DFT results

According to DFT (LDA), Cd5S4Se (space group I-4m2) has a formation energy of -0.67 eV per atom.